Ga3PAs2 (100) surface in Imm2, 5.9 Å film; r2SCAN; E_surf: 0.82 J m⁻²
rock-salt zirconium(III) nitride (001) surface in Fm-3m, 4.6 Å film; RPBE; E_surf: 1.35 J m⁻²
ZnSnBi2 (11-20) surface in R3m, 6.9 Å film; PET-OMat-S (machine-learned potential); E_surf: 0.28 J m⁻²
Sn4GeSeTe4 (11-20) surface in R3m, 4.3 Å film; WC (remark: doubtful: it includes the strain energy of another functional's geometry); E_surf: 0.31 J m⁻²